{"compound": "CSi₂ (11-20)", "space_group": "P3m1", "system": "9.6 Å thick film", "method": "DFT-PBEsol", "vacuum work function [eV]": 4.4}
{"compound": "Cd₄BeSe₂Te₃ (010)", "space_group": "Cm", "system": "8.6 Å thick film", "method": "MACE-MPA-0 (machine-learned potential)", "surface energy per unit area [J/m^2]": 0.2}
{"compound": "φ-In₂Ag (101)", "system": "4.5 Å thick film", "method": "DFT-PBE", "vacuum work function [eV]": 4.0}
{"compound": "Mo₂NbTaO₈", "space_group": "P-1", "method": "PET-OMat-S (machine-learned potential)", "remark": "doubtful: the cell and its end members may not have kept one structure", "ΔE_mix vs. P21/c TaMoO₄ and P21/c NbMoO₄ [meV atom⁻¹]": -0.480}
{"compound": "Th₂N₂Se", "space_group": "I4/mmm", "system": "neutral nitrogen-site vacancy, 25-atom supercell, referenced to the pure elements", "method": "r2SCAN+D3(BJ)-ATM", "remark": "doubtful: it includes the strain energy of another functional's geometry", "E_f [eV]": 4.6}
{"compound": "SnBiSbTe4", "space_group": "R3m", "method": "DFT (LDA)", "calculated minimum direct band gap [eV]": 0.183}
{"compound": "MoWSeTe₃", "space_group": "C2/m", "system": "sheet, number of layers: 2", "method": "rev-vdW-DF2", "CBM depth below vacuum [eV]": 3.9}
{"compound": "B₃P₂Sb (11-20)", "space_group": "P3m1", "system": "5.1 Å thick film", "method": "DFT-PBE", "vacuum work function [eV]": 5.4}
{"compound": "NaLiNb2O6", "space_group": "R3", "system": "neutral Li vacancy, 40-atom cell", "method": "DFT-PBE", "mean radial displacement of the defect's first coordination shell (positive outward) [Å]": 0.120, "maximum displacement of a host atom from its unrelaxed position [Å]": 0.159}
{"compound": "SnGeSc4Te8", "space_group": "C222", "method": "DFT-PBE", "E_f [eV atom⁻¹]": -0.8}
{"compound": "Mo₂WTa₃ (010)", "space_group": "Amm2", "system": "8.0 Å thick film", "method": "DFT-r2SCAN", "surface energy per unit area [J/m^2]": 3.5}
{"compound": "In₂ZnTe₃Se", "space_group": "Cm", "method": "DFT-r2SCAN", "cell volume per atom [Å^3/atom]": 33}
{"compound": "Ni₂SiGe", "space_group": "Pmc2₁", "method": "DFT-PBE", "cell volume per atom [Å^3/atom]": 13}
{"compound": "rutile vanadium dioxide (100)", "system": "11.3 Å thick film", "experimental value": "VO2 (P21/c): work function = 4.81 eV", "method": "DFT-r2SCAN", "vacuum work function [eV]": 5.7}
{"compound": "WMoSe2Te2", "space_group": "P-6m2", "system": "Sb substituting for Se, 1 in 8", "method": "DFT (LDA)", "calculated widest band gap in the vicinity of the Fermi level [eV]": 0.506, "calculated energy separation between the highest filled and lowest empty states [eV]": 0.000}
{"compound": "carbon (C)", "space_group": "R-3", "system": "(10-11) slab, hydrogen-terminated film, 3.9 Å thick", "method": "HSE06@PBE", "ionization potential (IP) [eV]": 5.4}
{"compound": "ZnCd₂MgO₄", "space_group": "Pm", "method": "HSE06@PBE", "calculated widest band gap in the vicinity of the Fermi level [eV]": 1.990, "calculated energy separation between the highest filled and lowest empty states [eV]": 1.990}
{"compound": "SnMgAs₂ (11-20)", "space_group": "R3m", "system": "8.7 Å thick film", "method": "SevenNet-l3i5 (machine-learned potential)", "surface energy per unit area [J/m^2]": 0.4}
{"compound": "MoWS₄", "space_group": "Pm", "system": "sheet, layer count 1", "method": "revPBE", "CBM depth below vacuum [eV]": 3.9}
{"compound": "cinnabar cadmium telluride", "space_group": "P3₁21", "system": "phosphorus atom occupying a tellurium lattice site, substituted fraction x = 1/12", "method": "DFT-PBEsol", "a-axis lattice constant [Å]": 4.501, "c-axis length [Å]": 10.04, "average distance from the dopant site to its 4 nearest neighbors [Å]": 2.506, "atomic volume change ΔΩ/Ω_0 [%]": -2.839}
{"compound": "galena (PbS)", "space_group": "Fm-3m", "system": "Sn substituting for Pb, 1 in 16", "method": "DFT-PBE", "remark": "doubtful", "substitutional energy [eV]": 0.3}
{"compound": "trigonal LN (11-20)", "system": "7.6 Å thick film", "method": "DFT-PBEsol", "ionization potential (IP) [eV]": 7.0}
{"compound": "In₄Se₃S", "space_group": "P3m1", "system": "neutral indium-site vacancy (site 2 of 4), 32-atom supercell, referenced to the pure elements", "method": "DFT (LDA)", "remark": "doubtful: it includes the strain energy of another functional's geometry", "E_f [eV]": 2.6}
{"compound": "Ga₂SeS", "space_group": "P3m1", "system": "sheet, number of layers: 2", "method": "HSE06@PBE", "calculated E_g [eV]": 2.5}